Relaxed structures from a DFT study of interstitial H near the interface of SiO2 on Si(001)

They can include metastable forms and reference structures, such as a clean host or a free molecule. Learned potentials proposed many of the starting structures, and made any amorphous part.

A periodic cell (H7O86Si166, charge +1), relaxed in r2SCAN:
259
Lattice="12.1738 0 0 0 12.1738 0 -0.3008 0.1299 29.8115" pbc="T T T"
O 0.973 8.323 -0.002
O 5.977 6.066 0.098
Si 9.364 11.246 0.105
O 3.811 1.385 0.21
Si 2.468 8.944 0.4
Si 2.26 0.921 0.533
O 10.418 10.079 0.468
Si 4.489 5.547 0.635
Si 11.734 7.673 0.625
Si 7.117 10.563 0.619
Si 5.29 1.918 0.692
Si 11.909 3.906 0.721
Si 7.464 6.613 0.664
Si 9.562 3.278 0.883
O 9.887 0.293 1.016
Si 2.324 10.979 1.673
Si 3.521 7.335 1.82
Si 6.115 0.075 1.915
Si 1.115 2.432 1.942
Si 7.204 8.586 1.923
Si 10.909 9.428 1.914
Si 8.416 4.96 2.027
Si 12.104 5.863 1.976
Si 4.824 3.732 2.066
Si 9.663 1.391 2.212
Si 4.173 11.559 3.137
Si 5.327 8.008 3.233
Si 0.515 10.416 3.154
Si 2.918 3.14 3.307
Si 1.766 6.638 3.252
Si 9.039 9.09 3.32
Si 7.804 0.687 3.425
Si 11.582 1.783 3.443
Si 6.645 4.282 3.403
Si 10.248 5.552 3.377
Si 1.123 8.548 4.533
Si 3.544 1.219 4.552
Si 5.991 6.177 4.633
Si 4.749 9.803 4.619
Si 10.874 3.678 4.687
Si 2.362 4.916 4.716
Si 9.65 7.341 4.75
Si 8.439 10.958 4.658
Si 12.124 12.108 4.713
Si 7.204 2.479 4.78
Si 1.778 0.609 6.008
Si 5.328 1.834 6.01
Si 0.518 4.306 6.04
Si 4.199 5.529 6.03
Si 7.797 6.735 6.049
Si 11.519 7.97 6.009
Si 2.926 9.156 5.962
Si 6.59 10.369 6
Si 10.257 11.553 6.033
Si 9.062 3.071 6.071
Si 9.662 1.222 7.384
Si 1.139 2.454 7.359
Si 4.773 3.676 7.372
Si 8.422 4.903 7.403
Si 12.094 6.136 7.382
Si 3.562 7.355 7.368
Si 7.197 8.559 7.397
Si 10.873 9.755 7.407
Si 2.353 10.966 7.371
Si 5.979 12.195 7.368
Si 7.814 0.64 8.723
Si 11.487 1.849 8.726
Si 2.954 3.078 8.73
Si 6.593 4.275 8.75
Si 10.261 5.522 8.738
Si 1.748 6.726 8.736
Si 0.525 10.395 8.746
Si 4.166 11.575 8.739
Si 5.382 7.94 8.758
Si 9.032 9.147 8.758
Si -0.079 0.053 10.108
Si 3.558 1.247 10.086
Si 7.224 2.462 10.104
Si 10.881 3.681 10.082
Si 2.369 4.9 10.1
Si 5.977 6.096 10.127
Si 9.62 7.308 10.121
Si 1.115 8.549 10.079
Si 4.78 9.769 10.107
Si 8.423 10.998 10.088
Si 5.385 1.854 11.441
Si 0.556 4.249 11.435
Si 11.464 7.927 11.436
Si 2.942 9.136 11.429
Si 10.245 11.637 11.439
Si 1.741 0.663 11.478
Si 9.05 3.108 11.456
Si 4.162 5.496 11.519
Si 7.802 6.684 11.506
Si 6.601 10.401 11.457
Si -0.079 6.066 12.749
Si 10.803 9.769 12.743
Si 5.999 0.06 12.821
Si 9.667 1.305 12.812
Si 7.172 8.556 12.789
Si 2.34 10.958 12.759
Si 1.179 2.483 12.889
Si 4.799 3.642 12.854
Si 8.428 4.867 12.915
Si 3.516 7.355 12.85
Si 8.977 9.213 14.12
Si 0.474 10.367 14.055
Si 4.139 11.582 14.127
Si 7.824 0.763 14.165
Si 11.479 1.918 14.201
Si 10.345 5.502 14.175
Si 1.693 6.623 14.175
Si 5.362 7.966 14.181
Si 3.043 3.014 14.292
Si 6.568 4.231 14.287
Si 9.714 7.405 15.413
Si 0.823 8.452 15.39
Si 8.402 11.093 15.443
Si -0.112 12.179 15.417
Si 5.976 6.166 15.517
Si 4.904 9.852 15.529
Si 3.604 1.109 15.647
Si 10.916 3.719 15.642
Si 2.484 4.891 15.608
Si 7.152 2.407 15.758
H 2.276 8.577 16.012
Si 7.954 6.598 16.665
Si 10.294 11.458 16.745
Si 1.761 0.128 16.789
Si 6.517 10.977 16.826
Si 8.892 3.561 16.904
Si 0.67 4.32 16.94
Si 11.192 8.458 16.934
Si 5.553 1.071 17.03
Si 4.284 5.594 17.028
Si 3.134 9.498 16.98
O 8.3 5.075 17.147
O 2.205 10.768 17.247
O 10.732 9.968 17.282
O 0.407 5.778 17.62
H 4.746 4.367 17.743
H 10.051 0.169 17.914
O 7.907 7.658 17.903
O 1.294 0.741 18.22
O 1.031 3.324 18.183
O 6.902 10.164 18.21
O 3.169 8.509 18.259
O 9.24 3.103 18.436
O 11.346 7.837 18.423
Si 4.194 7.292 18.709
Si 7.082 8.677 18.841
Si 11.719 6.332 18.871
O 10.376 5.464 19.001
O 5.605 8.035 18.983
Si 1.59 2.086 19.059
Si 4.604 1.348 19.228
O 3.201 2.204 19.24
Si 9.678 4.141 19.616
O 4.3 12.009 19.782
O 5.617 2.121 20.224
O 0.44 6.328 20.192
O 3.736 6.714 20.166
O 7.887 8.804 20.225
O 8.405 4.628 20.449
O 0.798 1.97 20.461
O 10.784 3.414 20.5
H 2.134 10.99 20.609
O 6.073 5.701 20.815
O 10.601 0.872 21.138
O 8.008 1.464 21.07
H 2.434 7.947 21.143
O 8.739 11.142 21.122
Si 3.466 11.38 21.062
Si 11.549 2.193 21.202
Si 4.721 6.343 21.431
Si 6.566 2.018 21.535
Si 7.28 4.914 21.549
Si 8.151 9.7 21.553
Si 9.121 0.439 21.651
Si 0.551 6.932 21.689
O 4.228 10.09 21.669
O 1.728 8.031 21.79
O 6.745 3.505 22.144
O 11.329 7.64 22.063
O 3.37 0.352 22.2
O 5.087 7.698 22.214
O 6.738 9.824 22.313
O 4.004 5.236 22.352
O 9.217 9.041 22.546
Si 5.253 9.261 22.598
O 5.882 1.057 22.654
O 11.786 2.647 22.733
O 0.79 5.657 22.653
O 7.787 5.842 22.773
Si 4.353 1.126 23.222
O 3.918 2.675 23.177
O 9.973 4.566 23.202
Si 10.411 8.23 23.243
O 9.027 0.531 23.263
Si 3.88 4.217 23.608
Si 11 3.505 23.863
Si 8.965 5.646 23.871
O 9.754 7.029 24.117
Si 1.079 5.292 24.195
O 11.315 9.139 24.237
O 4.992 9.434 24.192
O 2.454 4.476 24.308
O 11.295 0.227 24.46
Si 9.846 0.925 24.593
O 4.252 0.435 24.686
O 5.049 4.502 24.696
O 10.092 2.514 24.753
O -0.096 4.317 24.751
O 1.144 6.658 25.036
O 1.7 11.988 24.959
O 4.812 7.048 25.123
O 8.39 5.102 25.268
Si 5.442 8.502 25.449
O 7.069 8.486 25.592
Si 0.223 12.155 25.605
Si 11.189 9.376 25.846
Si 3.087 12.268 25.763
O 9.053 0.435 25.888
Si 4.949 5.622 25.866
O 9.593 9.425 26.089
O -0.239 10.752 26.309
Si 1.122 7.371 26.486
O 2.268 8.514 26.501
O 0.315 1.321 26.554
O 11.869 8.133 26.649
Si 8.078 9.257 26.611
O 2.912 1.39 26.727
Si 7.749 5.066 26.745
O 3.312 10.998 26.731
O 3.675 5.263 26.771
O 6.285 5.749 26.755
O 7.453 10.74 26.812
O 4.826 8.969 26.875
O 7.449 3.544 27.178
Si 8.269 12.087 27.178
Si 3.33 9.471 27.254
Si 1.558 1.927 27.449
O 1.752 3.547 27.607
O 1.381 6.204 27.599
O 7.257 1.025 27.75
Si 2.476 5.004 27.813
O 8.738 5.859 27.76
O 8.174 8.459 28.012
Si 7.277 2.506 28.395
O 9.321 11.729 28.354
Si 8.742 7.143 28.784
O 3.029 9.373 28.844
O 1.267 1.21 28.876
H -0.161 4.276 29.125
O 5.886 2.608 29.236
H 6.028 10.478 29.189
O 8.556 2.782 29.341
O 3.158 5.144 29.278
O 10.271 7.414 29.317

A periodic cell (H7O86Si166, net moment 1 μB), relaxed in r2SCAN:
259
Lattice="12.1738 0 0 0 12.1738 0 -0.3008 0.1299 29.8115" pbc="T T T"
O 5.97 6.07 0.089
Si 9.357 11.25 0.099
O 3.808 1.388 0.202
Si 2.463 8.951 0.395
Si 2.257 0.923 0.528
O 10.411 10.085 0.465
Si 4.482 5.552 0.629
Si 11.73 7.676 0.623
Si 7.111 10.566 0.615
Si 5.288 1.919 0.686
Si 11.903 3.908 0.72
Si 7.459 6.617 0.657
Si 9.556 3.281 0.881
O 9.876 0.3 1.007
Si 2.317 10.982 1.671
Si 3.515 7.338 1.815
Si 6.108 0.077 1.913
Si 1.109 2.432 1.938
Si 7.199 8.588 1.918
Si 10.903 9.43 1.911
Si 8.408 4.963 2.021
Si 12.097 5.866 1.974
Si 4.817 3.734 2.059
Si 9.655 1.393 2.209
Si 4.166 11.56 3.137
Si 1.759 6.638 3.25
Si 5.321 8.008 3.23
Si 0.507 10.417 3.153
Si 2.912 3.139 3.304
Si 9.033 9.091 3.319
Si 7.796 0.687 3.425
Si 11.573 1.782 3.44
Si 6.637 4.283 3.399
Si 10.24 5.552 3.375
Si 1.113 8.546 4.532
Si 3.534 1.219 4.553
Si 5.982 6.176 4.633
Si 4.74 9.801 4.618
Si 10.864 3.677 4.686
Si 2.354 4.914 4.714
Si 9.639 7.339 4.749
Si 8.43 10.957 4.66
Si 12.114 12.107 4.713
Si 7.193 2.48 4.779
Si 1.767 0.608 6.009
Si 5.319 1.834 6.011
Si 0.508 4.304 6.039
Si 4.189 5.527 6.031
Si 11.508 7.967 6.009
Si 2.917 9.152 5.963
Si 6.58 10.365 6.002
Si 10.248 11.554 6.037
Si 9.05 3.07 6.073
Si 7.787 6.733 6.052
Si 9.653 1.224 7.391
Si 1.126 2.452 7.362
Si 4.759 3.674 7.375
Si 8.409 4.9 7.41
Si 12.082 6.132 7.385
Si 3.549 7.35 7.371
Si 7.183 8.554 7.402
Si 10.859 9.75 7.407
Si 2.342 10.962 7.37
Si 5.971 12.193 7.368
Si 7.805 0.632 8.727
Si 11.475 1.855 8.738
Si 2.938 3.076 8.734
Si 10.25 5.52 8.744
Si 1.734 6.722 8.742
Si 0.511 10.387 8.743
Si 4.156 11.571 8.735
Si 6.578 4.269 8.757
Si 5.367 7.932 8.766
Si 9.019 9.142 8.762
Si -0.097 0.043 10.103
Si 3.545 1.242 10.082
Si 7.214 2.452 10.106
Si 10.875 3.691 10.104
Si 2.351 4.895 10.109
Si 5.954 6.084 10.14
Si 9.605 7.303 10.127
Si 1.104 8.547 10.084
Si 4.765 9.766 10.107
Si 8.411 10.99 10.098
Si 5.374 1.836 11.439
Si 11.448 7.932 11.44
Si 2.93 9.138 11.433
Si 10.237 11.623 11.448
Si 1.726 0.649 11.464
Si 9.037 3.102 11.464
Si 0.544 4.275 11.473
Si 4.134 5.483 11.537
Si 7.785 6.672 11.51
Si 6.587 10.382 11.463
Si 9.654 1.294 12.814
Si -0.086 6.108 12.794
Si 7.148 8.533 12.8
Si 10.804 9.764 12.763
Si 2.31 10.958 12.762
Si 5.971 12.212 12.823
Si 1.147 2.459 12.877
Si 4.769 3.607 12.858
Si 8.405 4.855 12.924
Si 3.487 7.353 12.857
Si 8.963 9.188 14.115
Si 0.469 10.344 14.083
Si 4.123 11.527 14.131
Si 7.806 0.74 14.15
Si 11.466 1.897 14.209
Si 10.317 5.517 14.182
Si 1.653 6.759 14.231
Si 5.334 7.955 14.19
Si 3.009 2.919 14.274
Si 6.539 4.216 14.294
H 3.812 5.347 14.484
Si 9.704 7.407 15.444
Si 8.352 11.061 15.424
Si -0.126 12.157 15.429
Si 2.645 4.962 15.487
Si 5.959 6.15 15.534
Si 3.576 1.06 15.641
Si 10.933 3.725 15.619
Si 1.017 8.583 15.565
Si 4.756 9.77 15.568
Si 7.152 2.386 15.743
Si 7.934 6.592 16.666
Si 10.249 11.438 16.728
Si 1.752 0.095 16.822
Si 2.808 9.354 16.84
Si 6.437 10.919 16.777
Si 8.899 3.554 16.888
Si 0.736 4.34 16.881
Si 11.23 8.477 16.89
Si 5.542 1.039 16.995
O 8.298 5.061 17.134
Si 4.322 5.586 17.114
O 10.688 9.959 17.286
O 2.287 10.815 17.356
O 0.481 5.796 17.566
H 4.781 4.366 17.844
H 9.994 0.161 17.886
O 7.826 7.606 17.944
O 1.128 3.375 18.139
O 1.243 0.782 18.209
O 3.047 8.428 18.186
O 6.912 10.164 18.171
O 9.236 3.097 18.428
O 11.369 7.833 18.385
Si 4.139 7.333 18.702
Si 11.762 6.334 18.807
Si 7.03 8.688 18.833
O 10.435 5.433 18.915
Si 1.607 2.112 19.032
O 5.522 8.132 19.003
Si 4.629 1.334 19.199
O 3.215 2.172 19.24
Si 9.687 4.163 19.575
O 4.359 12.008 19.803
O 5.641 2.134 20.182
O 0.441 6.314 20.16
O 3.711 6.768 20.189
O 7.84 8.83 20.221
O 0.798 2.043 20.432
O 8.424 4.708 20.397
O 10.751 3.439 20.513
H 2.153 11.018 20.588
O 6.074 5.744 20.786
O 10.619 0.888 21.125
O 8.026 1.478 21.051
H 2.423 7.96 21.123
O 8.751 11.154 21.123
Si 3.485 11.393 21.051
Si 11.55 2.224 21.181
Si 4.725 6.382 21.416
Si 6.58 2.041 21.495
Si 7.29 4.954 21.499
Si 8.139 9.717 21.54
Si 9.137 0.456 21.634
Si 0.543 6.936 21.646
O 1.696 8.059 21.749
O 4.22 10.1 21.69
O 11.312 7.623 22.038
O 6.767 3.535 22.085
O 3.379 0.367 22.193
O 5.111 7.716 22.23
O 4.027 5.262 22.342
O 6.741 9.863 22.33
O 9.206 9.037 22.522
O 5.895 1.095 22.631
O 0.804 5.673 22.625
Si 5.261 9.281 22.604
O 11.793 2.663 22.719
O 7.79 5.859 22.747
O 9.042 0.559 23.249
Si 4.367 1.148 23.2
O 3.926 2.697 23.162
O 9.968 4.571 23.197
Si 10.402 8.227 23.214
Si 3.893 4.239 23.589
Si 11.009 3.52 23.85
Si 8.956 5.654 23.852
O 9.749 7.035 24.106
Si 1.091 5.312 24.165
O 11.308 9.139 24.207
O 4.997 9.449 24.202
O 2.465 4.496 24.288
O 11.309 0.237 24.441
Si 9.862 0.941 24.58
O 4.267 0.461 24.672
O -0.086 4.342 24.73
O 5.056 4.514 24.688
O 10.117 2.526 24.755
O 1.715 11.997 24.942
O 1.161 6.676 25.012
O 4.806 7.059 25.127
O 8.373 5.113 25.25
Si 5.443 8.51 25.451
O 7.071 8.487 25.593
Si 0.236 12.158 25.584
Si 3.103 12.28 25.744
Si 11.192 9.377 25.816
O 9.074 0.442 25.877
Si 4.949 5.629 25.86
O 9.599 9.429 26.075
O -0.228 10.75 26.278
O 0.325 1.318 26.542
Si 1.129 7.379 26.464
O 2.272 8.525 26.494
O 11.873 8.136 26.623
Si 8.084 9.264 26.602
O 2.92 1.396 26.718
Si 7.746 5.078 26.732
O 3.325 11.007 26.712
O 3.677 5.26 26.763
O 6.282 5.758 26.753
O 7.463 10.75 26.793
O 4.83 8.974 26.882
O 7.449 3.556 27.172
Si 3.333 9.483 27.248
Si 8.281 12.096 27.163
Si 1.563 1.927 27.44
O 1.751 3.548 27.598
O 1.381 6.207 27.575
O 7.266 1.036 27.728
O 8.738 5.874 27.742
Si 2.473 5.007 27.801
O 8.182 8.475 28.007
O 9.32 11.733 28.347
Si 7.278 2.512 28.385
Si 8.74 7.151 28.776
O 3.02 9.392 28.836
O 1.269 1.21 28.866
H -0.169 4.277 29.122
O 5.886 2.603 29.225
H 6.023 10.481 29.182
O 8.555 2.787 29.332
O 3.15 5.153 29.268
O 10.269 7.418 29.311
O 0.668 8.456 29.803

A periodic cell (H7O86Si166, charge -1), relaxed in r2SCAN:
259
Lattice="12.1738 0 0 0 12.1738 0 -0.3008 0.1299 29.8115" pbc="T T T"
O 0.97 8.326 -0.001
O 5.972 6.068 0.098
Si 9.357 11.249 0.111
O 3.811 1.388 0.207
Si 2.465 8.951 0.405
Si 2.261 0.922 0.538
O 10.414 10.086 0.476
Si 4.485 5.551 0.64
Si 11.732 7.676 0.635
Si 7.112 10.565 0.627
Si 5.29 1.92 0.697
Si 11.906 3.907 0.731
Si 7.461 6.615 0.669
Si 9.558 3.281 0.893
O 9.875 0.304 1.012
Si 2.319 10.981 1.682
Si 3.516 7.337 1.825
Si 6.109 0.077 1.925
Si 1.111 2.43 1.949
Si 7.2 8.586 1.93
Si 10.905 9.429 1.923
Si 8.409 4.962 2.033
Si 12.099 5.865 1.985
Si 4.819 3.733 2.07
Si 9.656 1.393 2.221
Si 4.167 11.559 3.149
Si 5.322 8.006 3.243
Si 0.509 10.415 3.165
Si 2.914 3.138 3.316
Si 1.761 6.637 3.262
Si 9.035 9.089 3.331
Si 7.798 0.686 3.436
Si 6.638 4.282 3.412
Si 10.241 5.55 3.387
Si 11.575 1.78 3.451
Si 1.114 8.545 4.546
Si 3.535 1.217 4.566
Si 5.982 6.174 4.647
Si 4.74 9.8 4.63
Si 10.865 3.674 4.698
Si 2.355 4.913 4.727
Si 8.431 10.957 4.672
Si 12.115 12.105 4.725
Si 7.193 2.478 4.792
Si 9.639 7.337 4.761
Si 1.768 0.605 6.023
Si 5.319 1.832 6.027
Si 4.19 5.525 6.046
Si 11.508 7.963 6.021
Si 2.918 9.151 5.977
Si 6.58 10.365 6.013
Si 9.051 3.068 6.085
Si 0.508 4.302 6.053
Si 7.788 6.731 6.066
Si 10.249 11.551 6.05
Si 9.654 1.222 7.404
Si 1.127 2.449 7.376
Si 4.759 3.672 7.392
Si 8.41 4.897 7.423
Si 12.083 6.13 7.4
Si 3.549 7.348 7.387
Si 7.181 8.555 7.413
Si 10.859 9.745 7.419
Si 2.342 10.96 7.385
Si 5.969 12.19 7.384
Si 7.805 0.632 8.741
Si 11.476 1.853 8.752
Si 2.937 3.074 8.751
Si 6.58 4.268 8.772
Si 10.25 5.517 8.759
Si 1.735 6.718 8.759
Si 5.369 7.932 8.779
Si 9.017 9.14 8.773
Si 0.511 10.379 8.756
Si 4.155 11.568 8.755
Si 3.545 1.24 10.1
Si 7.211 2.449 10.123
Si 10.88 3.689 10.12
Si 2.352 4.893 10.129
Si 9.601 7.303 10.138
Si 1.107 8.543 10.101
Si 4.759 9.759 10.127
Si 8.411 10.989 10.11
Si -0.097 12.21 10.112
Si 5.953 6.085 10.151
Si 11.446 7.925 11.448
Si 1.719 0.645 11.474
Si 5.37 1.847 11.461
Si 9.038 3.102 11.476
Si 0.545 4.274 11.496
Si 7.785 6.668 11.524
Si 2.933 9.115 11.462
Si 6.587 10.382 11.474
Si 10.237 11.622 11.461
Si 4.14 5.482 11.551
Si 9.66 1.296 12.828
Si -0.088 6.115 12.813
Si 7.152 8.535 12.811
Si 10.81 9.761 12.772
Si 2.311 10.951 12.768
Si 5.971 12.213 12.832
Si 1.152 2.447 12.892
Si 4.77 3.625 12.88
Si 8.415 4.853 12.943
Si 3.493 7.323 12.894
Si 8.97 9.183 14.125
Si 0.474 10.341 14.096
Si 4.124 11.519 14.14
Si 7.809 0.741 14.16
Si 11.463 1.915 14.227
Si 10.324 5.506 14.201
Si 5.345 7.949 14.202
Si 3.006 2.931 14.279
Si 6.549 4.214 14.304
Si 1.654 6.723 14.256
H 3.938 5.428 14.471
Si 8.355 11.059 15.429
Si -0.124 12.164 15.428
Si 2.708 4.947 15.463
Si 5.949 6.138 15.534
Si 9.704 7.402 15.456
Si 3.572 1.061 15.629
Si 1.022 8.571 15.565
Si 4.76 9.764 15.572
Si 10.966 3.741 15.656
Si 7.162 2.389 15.755
Si 7.922 6.587 16.669
Si 10.256 11.435 16.729
Si 1.755 0.1 16.817
Si 2.807 9.355 16.846
Si 6.438 10.921 16.78
Si 8.918 3.559 16.88
Si 0.842 4.358 16.878
Si 11.237 8.474 16.895
Si 5.536 1.041 16.987
O 8.31 5.063 17.148
Si 4.341 5.585 17.139
O 10.694 9.958 17.292
O 2.285 10.819 17.361
O 0.506 5.811 17.572
H 9.997 0.157 17.888
H 4.848 4.416 17.926
O 7.818 7.604 17.952
O 1.249 0.8 18.201
O 1.114 3.408 18.209
O 3.06 8.44 18.198
O 6.92 10.171 18.178
O 9.248 3.097 18.429
O 11.37 7.832 18.393
Si 4.156 7.34 18.706
Si 11.781 6.332 18.802
Si 7.034 8.693 18.838
O 10.453 5.434 18.94
Si 1.606 2.124 19.042
O 5.525 8.157 19.046
Si 4.633 1.335 19.194
O 3.217 2.163 19.263
Si 9.701 4.158 19.573
O 4.377 12.008 19.814
O 5.646 2.132 20.185
O 0.453 6.325 20.166
O 3.716 6.78 20.201
O 7.855 8.832 20.226
O 8.437 4.7 20.406
O 0.805 2.013 20.453
O 10.749 3.424 20.529
H 2.164 11.015 20.586
O 6.084 5.748 20.797
O 10.624 0.878 21.15
O 8.03 1.477 21.065
H 2.43 7.955 21.131
O 8.755 11.153 21.142
Si 3.495 11.393 21.05
Si 11.558 2.214 21.188
Si 4.731 6.385 21.417
Si 6.582 2.042 21.496
Si 7.3 4.951 21.499
Si 8.143 9.713 21.546
Si 9.139 0.455 21.648
Si 0.551 6.935 21.65
O 4.223 10.1 21.703
O 1.718 8.043 21.776
O 11.324 7.631 22.049
O 6.769 3.536 22.091
O 3.381 0.361 22.201
O 5.117 7.711 22.25
O 4.035 5.261 22.346
O 6.747 9.858 22.34
O 9.208 9.035 22.538
O 5.896 1.1 22.638
O 0.794 5.668 22.634
Si 5.265 9.278 22.609
O 11.799 2.655 22.731
O 7.8 5.854 22.754
Si 4.367 1.147 23.202
O 3.92 2.695 23.174
O 9.978 4.567 23.209
Si 10.408 8.226 23.221
O 9.038 0.56 23.265
Si 3.897 4.24 23.589
Si 11.019 3.515 23.857
Si 8.964 5.651 23.857
O 9.758 7.032 24.115
Si 1.092 5.31 24.17
O 11.31 9.14 24.221
O 5.002 9.45 24.211
O 2.472 4.505 24.294
O 11.306 0.232 24.454
Si 9.862 0.941 24.59
O 4.267 0.461 24.677
O -0.076 4.334 24.742
O 5.059 4.512 24.693
O 10.124 2.525 24.768
O 1.157 6.674 25.02
O 1.713 11.996 24.95
O 4.808 7.058 25.138
O 8.38 5.113 25.258
Si 5.446 8.509 25.457
O 7.073 8.485 25.606
Si 0.236 12.156 25.594
Si 3.104 12.278 25.748
Si 11.194 9.376 25.827
O 9.076 0.445 25.891
Si 4.952 5.625 25.864
O 9.601 9.428 26.09
O -0.225 10.748 26.291
Si 1.13 7.376 26.472
O 2.274 8.522 26.5
O 0.326 1.316 26.553
O 11.876 8.135 26.635
Si 8.086 9.263 26.613
O 2.921 1.393 26.724
Si 7.751 5.077 26.738
O 3.325 11.005 26.716
O 3.681 5.256 26.771
O 6.285 5.754 26.759
O 7.464 10.75 26.802
O 4.831 8.974 26.889
O 7.456 3.555 27.181
Si 8.282 12.095 27.174
Si 3.333 9.482 27.254
Si 1.567 1.925 27.449
O 1.756 3.546 27.606
O 1.386 6.205 27.583
O 7.269 1.035 27.741
Si 2.478 5.005 27.809
O 8.739 5.876 27.751
O 8.181 8.474 28.019
Si 7.282 2.513 28.396
O 9.321 11.729 28.358
Si 8.741 7.15 28.789
O 3.019 9.391 28.842
O 1.274 1.208 28.875
H -0.168 4.276 29.133
O 5.889 2.604 29.234
H 6.028 10.481 29.192
O 8.559 2.788 29.342
O 3.155 5.151 29.275
O 10.271 7.419 29.319
